Computed values

Compound, Symmetry, Case, Theory, Surface energy [J/m2]
As₃Pd₂Sr₃(001), Cmcm, 7.9 Å film, DFT (r2SCAN), 0.79
NdIrSi3, I4mm, "(100) surface, 8.4 Å film", MACE-MPA-0 (machine-learned potential), 1.24
Pd₇Pt₂(101̄0), P6̄2m, 19.7 Å film, PET-OMAD-S (machine-learned potential), 1.60
As₂GaK₂Li(110), Cmce, 9.6 Å film, MACE-MPA-0 (machine-learned potential), 0.38